Crystal & Space group & System & Theory & Workfunction [eV] \\
\hline
Ti2InN MAX phase (10-10) surface & - & - & PBEsol & 3.90 \\
Ag2SnSeS2 (010) surface & Imm2 & - & r²SCAN+rVV10 & 5.25 \\
ZrTi2Ga5 (100) surface & I4/mmm & - & r2SCAN & 4.16 \\
YPdSn (30-32) surface & P-62m & - & r2SCAN & 3.75 \\
RhBiSb & P21/c & (11-1) surface & r2SCAN & 4.19 \\
Ru2NbSi (110) surface & Fm-3m & - & r2SCAN & 4.34 \\
SrCaSi3 (131) surface & Cmcm & - & r2SCAN & 3.46 \\
LaMgIn5 (111) surface & P4/mmm & - & r2SCAN & 3.64 \\
Bi3In3Se8 (0001) surface & R-3m & - & r²SCAN+rVV10 & 4.92 \\
Ba3Al2Ge3 & Cmcm & (010) surface & r2SCAN & 2.04 \\
NaRuAs (001) surface & P4/nmm & - & r2SCAN & 1.84 \\
AgRuTe4 & P2/m & (10-2) surface & r2SCAN & 5.26 \\